1. MgCd3Zn2Se6 (#156), +2.4% biaxial strain in the (11-20) plane: PET-OMat-S (machine-learned potential) mean atomic volume 28.0 Å3/atom
2. Ga3Al2P4As (#160): PET-MAD-S 1.6 (machine-learned potential) mean atomic volume 20.8 Å3/atom
3. IrB (P4/nmm): hybrid DFT (HSE06) mean atomic volume 10.5 Å3/atom
4. Ga2AlAs3 (#156), +1.2% biaxial strain in the (0001) plane: DFT-PBEsol mean atomic volume 23.2 Å3/atom
5. PbNb2GaSb2 (#115): hybrid DFT (HSE06) mean atomic volume 20.6 Å3/atom
6. Nb3Fe3Ni3InGa2 (#44): DFT-PBEsol mean atomic volume 13.4 Å3/atom
7. Y4MnFeZn2C2 (I4/mmm): DFT-PBEsol mean atomic volume 17.5 Å3/atom
8. KRbLaBiSe4 (#10): PET-OMat-S (machine-learned potential) mean atomic volume 33.2 Å3/atom